| formula | system | functional | remark | Φ_(surface+adsorbate) [eV] |
|---|---|---|---|---|
| bare Ru(0001) slab | adsorbed product of the step WF5* → WF4* + F* (earlier: WF6 dissociates at its bond to F), coverage 0.99 per nm² | r2SCAN on r2SCAN+rVV10 geometries | the product may have lower forms | 5.45 |
| p(2×1)-O/Mo(110) (0.5 ML, threefold hollow) | reacted GaMe3 (split into C2H6Ga (on O) and CH3 (on Mo)), coverage 0.89 per nm² | r2SCAN on r2SCAN+rVV10 geometries | other products may be lower | 4.31 |
| (111) surface of iridium with 25% of its fcc hollows occupied by oxygen in a 2×2 superstructure | intact adsorbed iPrOH, coverage 0.98 per nm² | r2SCAN on r2SCAN+rVV10 geometries | - | 4.65 |